Computed values

In the lab, GaN (hexagonal) shows a band gap of 3.4 eV (298 K, direct, approximate). PBE0@PBE predicts that GaN in Fmm2 has a calculated band gap of 2.59 eV.

r²SCAN gives hexagonal Ga₃ScC₃ in P6̄m2 (using the ScIn₃C₃ cell parameters) a lowest optical phonon at the zone centre (negative if imaginary) of -65.00 cm⁻¹.

HSE06@PBE predicts that Ga2AlPAs2 in Cm (+2% biaxial strain in the (001) plane, other dimensions held) has a calculated band gap of 1.74 eV.

Measurements on Fe3Ga (Fm-3m) find an ordered moment of 1.5 μB (for Fe, 298 K, site A). GGA-PBEsol predicts that D03 Fe3Ga in Fm-3m has a density of states within about 0.2 eV of the Fermi level of 0.916 states/eV per atom, a mean Fermi velocity of 2.567 10⁵ m/s, a spin polarisation near the Fermi level of -42.98 % and a largest spin moment on one atom of 2.399 μB.